* gaseous SiH2FCl⁻, doublet, anion of: chlorofluorosilane: ωB97X-D3(BJ) (remark: the ion is at best metastable) zero-point energy correction 0.516 eV, harmonic frequency of the softest vibrational mode 198 cm^-1, highest harmonic frequency 2144 cm^-1
* gaseous Hf(NEt2)3⁺, singlet, rearranged, cation of: tris(diethylamido)hafnium: ωB97X-D3(BJ) zero-point energy correction 11.425 eV
* gaseous Zr(OtBu)4, name: tetrakis(tert-butoxo)zirconium: ωB97X-D3(BJ) zero-point energy correction 13.703 eV
* gaseous CFClBrI⁺, doublet, cation of: bromochlorofluoroiodomethane: ωB97X-D3(BJ) zero-point energy correction 0.272 eV, harmonic frequency of the softest vibrational mode 151 cm^-1, highest harmonic frequency 1206 cm^-1
* gaseous Zn(Me-amd)⁺, singlet, cation of: (N,N'-dimethylacetamidinato)zinc: ωB97X-D3(BJ) zero-point energy correction 3.603 eV
* gaseous Ga(C5Me5)Me⁻, singlet, rearranged, anion of: methyl(pentamethylcyclopentadienyl)gallium: ωB97X-D3(BJ) zero-point energy correction 6.921 eV
* gaseous Hf(NH2)2⁺, doublet, cation of: diamidohafnium: ωB97X-D3(BJ) zero-point energy correction 1.327 eV, harmonic frequency of the softest vibrational mode 60 cm^-1, highest harmonic frequency 3609 cm^-1
* gaseous Ta(OH)3⁻, doublet, anion of: trihydroxotantalum: ωB97X-D3(BJ) (remark: the ion is at best metastable) zero-point energy correction 0.985 eV, harmonic frequency of the softest vibrational mode 65 cm^-1, highest harmonic frequency 3760 cm^-1
* gaseous H2S2⁺, doublet, cation of: disulfane: ωB97X-D3(BJ) zero-point energy correction 0.522 eV
* gaseous Hf(OMe)4(AsH3)⁺, doublet, rearranged, cation of: (arsine)tetramethoxohafnium: ωB97X-D3(BJ) zero-point energy correction 5.291 eV
* gaseous MoCl4(PMe3)⁺, doublet, cation of: tetrachloro(trimethylphosphine)molybdenum: ωB97X-D3(BJ) zero-point energy correction 3.325 eV
* gaseous Si(NCO)2⁺, doublet, cation of: bis(isocyanato)silicon: ωB97X-D3(BJ) zero-point energy correction 0.775 eV, harmonic frequency of the softest vibrational mode 56 cm^-1, highest harmonic frequency 2426 cm^-1